DFT results

splitting of surface-bound TaBr into adsorbed tantalum and bromine atoms on Si-terminated TaSi$_{2}$(10$\bar{1}$2) by harmonic transition-state theory on optB88-vdW//rev-vdW-DF2 (remark: the same calculation in rev-vdW-DF2 missed its lab check on barriers) → log10(k$_{f}$/s⁻¹) at 200 °C -2.9, log10(k$_{f}$/s⁻¹) at 300 °C -0.2, log10(k$_{f}$/s⁻¹) at 400 °C 1.7, log10 of the reverse rate constant in s⁻¹ at 300 °C, per site at unit coverages 10.8